crystal & theory & remark & ideal work of separation [J m-2] \\
\hline
hexagonal Si3N4(10-10) covered by ThSe(100) & r2SCAN+rVV10 & this method failed a lab check: work of separation & 2.39 \\